First-principles data

HSE06 gives trigonal Cr2 K1 O8 Tl3 (P-3m1) a theoretical E_gap of 3.32 eV. r2SCAN+rVV10 gives rhombohedral germanium arsenide (R-3m) an imaginary dielectric function ε_2 (interband only) at 0.5 eV of 0.01, an imaginary dielectric function ε_2 (interband only) at 0.75 eV of 0.06, an imaginary dielectric function ε_2 (interband only) at 1 eV of 0.18, an imaginary dielectric function ε_2 (interband only) at 1.25 eV of 0.47, an imaginary dielectric function ε_2 (interband only) at 1.5 eV of 0.66 and an imaginary dielectric function ε_2 (interband only) at 2 eV of 5.6.